First-principles data

With r²SCAN+D3, we obtain for non-crystalline germanium-antimony-sulfur (13 at.% Ge, 24 at.% Sb and 63 at.% S) (remark: a learned potential made the glass) a formation energy per atom (ΔEf) of -0.255 eV per atom.
With r²SCAN+D3, we obtain for non-crystalline arsenic-sulfur (54 at.% As and 46 at.% S) (remark: a learned potential made the glass) a formation energy per atom (ΔEf) of -0.0223 eV per atom.
Calculations on a-Mg₀.₄₅Al₀.₄₀₅Y₀.₀₈Si₀.₀₆₅O₁.₃₀₈ with r²SCAN (remark: a learned potential made the glass) yield a formation energy per atom (ΔEf) of -3.043 eV per atom.
Calculations on amorphous Si74Mg26 oxide with r²SCAN (remark: a learned potential made the glass) yield a formation energy per atom (ΔEf) of -2.893 eV per atom.
Calculations on non-crystalline germanium-antimony-sulfur (22 at.% Ge, 19 at.% Sb and 59 at.% S) with r²SCAN+D3 (remark: a learned potential made the glass) yield a formation energy per atom (ΔEf) of -0.234 eV per atom.
Calculations on amorphous Al60Mg34Ti6 oxide with r²SCAN (remark: a learned potential made the glass) yield a formation energy per atom (ΔEf) of -3.03 eV per atom.
Calculations on non-crystalline silicon-arsenic-selenium-sulfur (11.5 at.% Si, 24 at.% As, 36.8 at.% Se and 27.7 at.% S) with r²SCAN+D3 (remark: a learned potential made the glass) yield a formation energy per atom (ΔEf) of -0.213 eV per atom.
With r²SCAN+D3, we obtain for non-crystalline gallium-germanium-tellurium (13 at.% Ga, 19 at.% Ge and 68 at.% Te) (remark: a learned potential made the glass) a formation energy per atom (ΔEf) of -0.0564 eV per atom.
With r²SCAN, we obtain for non-crystalline Al15.4Si15Y10.1O42.3N17.3 (remark: a learned potential made the glass) a formation energy per atom (ΔEf) of -2.633 eV per atom.
Calculations on non-crystalline La25.8Si13.9O48.3N12.1 with r²SCAN (remark: a learned potential made the glass) yield a formation energy per atom (ΔEf) of -3.042 eV per atom.
With r²SCAN+D3, we obtain for amorphous As27Ge18Se28.1Te26.9 (remark: a learned potential made the glass) a formation energy per atom (ΔEf) of -0.00747 eV per atom.
Calculations on amorphous Ge19As14S67 with r²SCAN+D3 (remark: a learned potential made the glass) yield a formation energy per atom (ΔEf) of -0.187 eV per atom.
Calculations on non-crystalline germanium-arsenic-sulfur (36 at.% Ge, 19 at.% As and 45 at.% S) with r²SCAN+D3 (remark: a learned potential made the glass) yield a formation energy per atom (ΔEf) of -0.142 eV per atom.
With r²SCAN, we obtain for non-crystalline Al18.6Ta15.3O66.1 (remark: a learned potential made the glass) a formation energy per atom (ΔEf) of -3.042 eV per atom.
With r²SCAN+D3, we obtain for non-crystalline germanium-silicon-tellurium-selenium (18 at.% Ge, 6 at.% Si, 57 at.% Te and 19 at.% Se) (remark: a learned potential made the glass) a formation energy per atom (ΔEf) of -0.0210 eV per atom.
With r²SCAN, we obtain for non-crystalline Si29.3Al7.3O50.7N12.7 (remark: a learned potential made the glass) a formation energy per atom (ΔEf) of -2.491 eV per atom.
With r²SCAN+D3, we obtain for non-crystalline germanium-arsenic-selenium-sulfur (11.5 at.% Ge, 24 at.% As, 38.1 at.% Se and 26.4 at.% S) (remark: a learned potential made the glass) a formation energy per atom (ΔEf) of -0.110 eV per atom.
With r²SCAN, we obtain for amorphous Si59.5Al40.5 oxynitride with 20% N (remark: a learned potential made the glass) a formation energy per atom (ΔEf) of -2.54 eV per atom.